Computed values

[DFT (PBEsol)] α-cristobalite SiO₂(101) with a single-silanol density of 4.9 nm⁻², band of the bend of OH bonded to Si (mixed with the Si-O stretch of OH bonded to Si; motion of the slab's own bonds; the lower in wavenumber of 2 such; one mode per cell) at the reacting site before the step Zn-O-H* + Hf(NMe2)4 → Zn-O-Hf(NMe2)3* + HNMe2 (earlier: ZnMe2 binds at O-H and loses Me as CH4, then H2O replaces the grafted group's Me with OH, releasing CH4), 1.6 nm² cell (remark: not checked against measurements; rough, from few k-points): sum of the two in-plane components of the infrared intensity per cell = 100 km/mol